First-principles data

With HSE06 on r²SCAN geometries, we obtain for an O atom (bonded to 2 In and 1 Ga; 2.96 Å from the defect) at an O vacancy holding one H (charge +1; as H on metal; the missing O was bonded to 3 In and 1 Ga; nearest metals In at 2.0 Å, Ga at 2.0 Å, In at 2.7 Å, In at 3.3 Å and Ga at 3.6 Å) in amorphous In-Ga-Zn oxide (In:Ga:Zn = 2:1:1) (remark: such values missed their lab check; a learned potential made the glass) a nuclear quadrupole coupling constant C_Q of ¹⁷O of 4.69 MHz. With transition-state theory with Eckart tunneling on PW6B95-D3(BJ)//ωB97X-D3(BJ), we obtain for the abstraction reaction Al(CH₃)₂Cl + H → Al(CH₂)(CH₃)Cl + H₂ in the gas phase a log₁₀[k_∞(100 °C)/(cm³ molec⁻¹ s⁻¹)] of -13.7, a log₁₀[k_∞(200 °C)/(cm³ molec⁻¹ s⁻¹)] of -13.1, a log₁₀[k_∞(300 °C)/(cm³ molec⁻¹ s⁻¹)] of -12.6 and a log₁₀[k_∞(400 °C)/(cm³ molec⁻¹ s⁻¹)] of -12.3. Calculations on the nitrogen-nitrogen pair (N_S–N_S) in 2H-molybdenum(IV) sulfide (P6₃/mmc) (2H polytype, at the measured lattice, charge 0, atom: S with 3 Mo at 2.40 Å, 5.3 Å from the defect) with r²SCAN yield a ground-state q_Bader(S) of -0.63 e and a shift in the QTAIM atomic charge of S from its value in the defect-free crystal of 0.00 e. Calculations on rhodium at a substitutional site (Rh_Si) in Si (silicon) (with the pure elements as reservoirs) with HSE06 (remark: not converged with the cell's size; a hybrid suits this metal reservoir poorly; not checked against measurements) yield a ΔE_f(q = -1) with the Fermi energy at the VBM of 1.47 eV. With r²SCAN ΔSCF on r²SCAN+rVV10 geometries, we obtain for a surface O atom (bonded to H and Ga, and to Ti of the adsorbate; 0.9 Å below the adsorbate-free surface's top heavy atom) beside the adsorbed product of the step O-H* + TiCl4 → O-TiCl3* + HCl on a-InGaZnO₄ functionalized with OH at 6.9 groups/nm² (coverage 0.86 per nm²) (remark: its lab check passed, but had no case like this; one small patch, and a learned potential made the glass; the surface is metastable, as it has a lower form; the product may have lower forms) an O 1s core-level binding energy (CLBE, from the surface's pre-adsorption vacuum level, aligned to one measured peak) of 537.00 eV, an O 1s chemical shift referenced to the substrate's own O 1s line of 2.45 eV, an O 1s initial-state shift vs. the substrate line of 1.34 eV and an O 1s final-state shift vs. the substrate line of 1.11 eV. Calculations on the band of the antisymmetric deformation of CH3 bonded to N (mixed with the antisymmetric deformation of CH3 bonded to C; 4 modes per cell) at the reacting site after the step O-H* + Mo(NtBu)2(NMe2)2 → O-Mo(NtBu)2(NMe2)* + HNMe2 on α-cristobalite SiO2(101) with 4.9 single silanols per nm² (1.6 nm² cell) with GGA-PBEsol (remark: such values missed their lab check in r2SCAN+rVV10; the product may have lower forms) yield an intensity-weighted harmonic frequency ΣI_iω_i/ΣI_i of 1411 cm⁻¹. Calculations on diffusion of the Mo self-interstitial along the (211) twin boundary in C11b MoSi2 with r²SCAN (remark: not checked against measurements; the defect's lowest form includes an antisite, and might come apart; may depend on the cell's width) yield a ΔE_m ([12̄0]) of 2.38 eV, a ΔE_m ([215̄]) of 2.38 eV, a lowest-direction migration energy relative to bulk of 1.00 eV and a migration barrier in the easiest direction minus the bulk's, plus the segregation energy of -4.20 eV. Calculations on CHC(ads) → C2(ads) + H(ads) on Ru(0001) at a CN precoverage of 3.9 nm⁻² (1.02 nm² cell) with harmonic transition-state theory on RPBE//rev-vdW-DF2 yield a log10(k_f/s⁻¹) at 200 °C of -0.7, a log10(k_f/s⁻¹) at 300 °C of 1.8, a log10(k_f/s⁻¹) at 400 °C of 3.5 and a log10 k_b (s⁻¹ per site, unit coverages) at 300 °C of 8.3. With DD-PBE0, we obtain for a peroxide defect (q = +2) formed by hole self-trapping in amorphous In-Zn oxide with In:Zn = 1:2 (on atoms within a few Å of an O site at the top of the valence band, originally bonded to Zn at 1.87 Å, Zn at 1.90 Å, Zn at 1.92 Å) (remark: a learned potential made the glass; not checked against measurements, and a related check on crystals missed; one site in one model) an E_CBM - E(+2/0) of 1.53 eV and an E(+2/0) - E_VBM of 1.20 eV. Calculations on an O atom (bonded to 3 Ga; 3.95 Å from the defect) at an O vacancy (charge 0; the missing O was bonded to 3 Ga; nearest metals Ga at 1.6 Å, Ga at 1.6 Å, Ga at 2.3 Å, Ga at 3.3 Å and Ga at 3.7 Å) in Ga-Zn-O in the amorphous phase (Ga:Zn at. ratio 5:1) with HSE06 on r²SCAN geometries (remark: such values missed their lab check; a learned potential made the glass) yield a nuclear quadrupole coupling constant C_Q of ¹⁷O of 5.90 MHz. With scalar-relativistic PBE0, we obtain for a neutral Sr atom interacting with a neutral Pd atom in vacuum (lowest electronic state found, relative to the separate atoms) (remark: not checked against measurements) a V(r = 2.2 Å) of -1.713 eV. Calculations on a Ga atom (bonded to 3 C, and to O of the surface) of intact adsorbed GaEt3 on TiN(111), with a full layer of O in the places of the next N, and H on one O in three (coverage 1.08 per nm²) with r²SCAN on r²SCAN+rVV10 geometries (remark: an idealized termination; the hole is probably overscreened in this small cell) yield a Bader charge on core-ionised Ga, counting the hole's positive charge of 1.58 e and a gain in QTAIM electron population of the adsorbate due to the core hole (exaggerates the charge transfer) of 0.35. Calculations on splitting of BH₂OC(CH₃)(CHC(CH₃)(O))* on Co(0001) into co-product adsorbates acetylacetonate (acac*) and BH₂* (acac: acetylacetonate) with harmonic transition-state theory on rev-vdW-DF2 (remark: this method missed its lab check on barriers) yield a log10(k_f/s⁻¹) at 200 °C of 4.2, a log10(k_f/s⁻¹) at 300 °C of 5.8, a log10(k_f/s⁻¹) at 400 °C of 7.0, a log10 k_b (s⁻¹ per site, unit coverages) at 300 °C of 8.2 and a log10 of the reactive sticking probability at 300 °C of 0.0. Calculations on the transition state for diffusion of O into the Al-terminated γ-TiAl(110) surface (indices of the four-atom cell, 1.5 O atoms/nm², between its most stable site up to 2.15 Å deep and that 2.15 to 5 Å deep) with rev-vdW-DF2 yield a largest atomic displacement in the host lattice of 0.17 Å and a host-lattice strain energy of 0.36 eV. Calculations on the reaction C5H7O2* + H2 → Hacac + H* at a full inhibitor layer of acetylacetone (enol) (bound by Hacac + OH* → C5H7O2* + H2O; 2.8 per nm²) on Cu₂O(100) with 5.6×10¹⁴ cm⁻² bridging OH (copper native oxide model) (1.43 nm² cell) with r²SCAN+rVV10 (remark: this method missed its lab check on layers' densities and losses) yield a reaction energy with the products still adsorbed, referenced to the separated reactants of -0.19 eV, a ΔE_rxn (separated reactants → separated products) of 0.47 eV and a desorption energy E_des of the gas-phase product of 0.66 eV. With transition-state theory on optB88-vdW//r²SCAN+rVV10, we obtain for MoO2Cl2 adsorbed on a full inhibitor layer of methanethiol (bound by MeSH → CH3S* + ½ H2; 7.8 per nm²), less one molecule per cell, on clean Mo(110) surface (1.54 nm² cell, gas at 10 Pa) (remark: not checked against measurements; the inhibitors move aside, over an unknown barrier; with estimated vibrations) a log10 θ_eq of the intact molecule at 400 °C, neglecting reactions of 0.0.